Within rev-vdW-DF2, a 2D slab of trigonal CrSeTe in #156 (1 layer) is found to have a N(E) within ~0.2 eV of E$_F$ of 0.553 states/eV per atom, a spin polarization around the Fermi energy of 64.90 % and a maximum site-projected spin moment of 2.586 μ_B.
Within MACE-MPA-0 (machine-learned potential), substitutional Fe on the Ni site in monoclinic CoNiPt$_2$Si$_4$ in #6 (1 in 4) is found to have a substitution energy E$_{sub}$ of 0.1 eV.
Within GFN1-xTB (tight binding), a substitutional In atom in diamond-cubic germanium in #227 (1 in 32) is found to have a N(E) within ~0.4 eV of E$_F$ of 0.118 states/eV per atom.
Within DFT-PBE, the (11$\bar{2}$0) surface of hexagonal titanium diboride (10.6 Å film) is found to have a workfunction of 4.7 eV. Experiment gives TiB2 (P6/mmm) a work function of 4.19 eV.